Calculated properties

* YScO3(110) on tetragonal MoO2(100): r2SCAN+rVV10 (remark: this method missed its lab check) zero-frequency relative permittivity of the film in the normal direction 25.1
* Ca(111) on Lu2O3(110): r2SCAN+rVV10 with HSE06 band edges (remark: this method failed a lab check: a barrier's change between two metals on one substrate) electron barrier height 0.79 eV, hole barrier height 4.93 eV
* SiGe(110)/TiNi2Ga interface: r2SCAN with HSE06 band edges (remark: this method failed its lab check) electron barrier height 0.35 eV, hole barrier height 0.68 eV
* a-Ta0.8Si0.2O1.46N0.63 in contact with Si: r2SCAN (remark: a learned potential made the glass; this method failed its lab check) dielectric layer mass density 6.571 g/cm³, insulator ε∞ 4.397
* film of Cu3Au(111) on Ta2O5(110): r2SCAN+rVV10 with HSE06 band edges electron barrier height 2.00 eV
* V3Sn(111) on Fe3Al2Si3(001): r2SCAN+rVV10 shortest nearest-neighbour distance across the interface 2.07 Å, potential step due to the interface dipole -0.49 eV
* film of Os(0001) on polar orthorhombic hafnia-structured HfO2(100): r2SCAN+rVV10 (remark: this method failed a lab check: a work of adhesion's change between two substrates) interfacial work of separation 1.71 J m-2, interfacial work of adhesion (bounded above by 2γ of the metal) 1.71 J m-2, Young contact angle θY 122 degrees
* hexagonal C(0001) on CsPbF3(110): r2SCAN+rVV10 with HSE06 band edges (remark: this method failed a lab check: a barrier's change between two metals on one substrate) hole barrier height 0.52 eV
* a-Sm0.8Nb0.2O1.7 in contact with GaN: r2SCAN with hybrid band edges (remark: a learned potential made the glass; this method failed a lab check: barrier for electrons; 4f levels left out) conduction-edge offset (barrier for electrons) 1.048 eV
* SrZn2As2(10-11) on hexagonal GaN(10-10): r2SCAN+rVV10 interfacial work of separation 1.13 J m-2, shortest nearest-neighbour distance across the interface 1.96 Å, potential step due to the interface dipole -0.66 eV
* Ta(110) on MgB7(010): r2SCAN+rVV10 (remark: this method failed a lab check: work of separation) interfacial work of separation 2.69 J m-2
* Ga2AsP(001)/Ho interface: r2SCAN interface energy -4.15 J m-2
* β-Ga0.5Al1.5O3/β-AlGaO3 heterojunction grown on β-AlGaO3(001): a dielectric-dependent hybrid + spin-orbit coupling (remark: this method failed a lab check: barrier for holes) valence band offset (β-Ga0.5Al1.5O3 relative to β-AlGaO3) -0.181 eV
* Mg replacing Ge or Si at the interface between Si0.5Ge0.5 and the Si(001) substrate, 1.69×10¹⁴ per cm²: HSE06 (remark: the alloy is an ordered stand-in) interface segregation energy E_seg with respect to bulk Si -0.53 eV, segregation energy from bulk Si0.5Ge0.5 0.06 eV, transfer energy from bulk Si to bulk Si0.5Ge0.5 -0.59 eV
* film of Au(001) on CaZrO3(001): r2SCAN+rVV10 with HSE06 band edges electron barrier height 2.73 eV
* Cr(110) on HfO2(111) (baddeleyite structure): r2SCAN+rVV10 film–substrate separation 1.54 Å